First-principles data

At the PBEsol level, Al2PAs (P-4m2) shows a low-frequency dielectric constant of 11.

According to PBEsol, ScTaO4 (scandium tantalum oxide) (P-1) (uniaxial strain ∥ [100]: +1.5%) has a low-frequency dielectric constant of 20.

According to PBEsol, TiSi2O6 (C222) (+1.5% (001) biaxial strain, out-of-plane dimension fixed) has a low-frequency dielectric constant of 5.

According to PBEsol, HfZrGeTiO8 (I-4) has a low-frequency dielectric constant of 24.